SrMoS4 (space group I41/amd) by PBEsol => formation energy from the elements -0.96 eV atom⁻¹
Sn2ReS3Se3 (space group Cm) by r2SCAN+rVV10 => formation energy from the elements -0.22 eV atom⁻¹
Ba2Ir2Al7Tl (space group P2/m) by r²SCAN => formation energy from the elements -0.46 eV atom⁻¹
Na2PbSiSe4 (space group I-42m) by vdW-DF-C09 (remark: doubtful: it includes the strain energy of another functional's geometry) => formation energy from the elements -0.68 eV atom⁻¹